Computed values

| Compound | Symmetry | Theory | Electronic DOS in a window of about ±0.4 eV centered on the Fermi energy [states/eV per atom] |
|---|---|---|---|
| V8N | #136 | SOGGA | 1.055 |
| Sr2Rh2Ga3 | #12 | DFT (PBEsol) | 0.447 |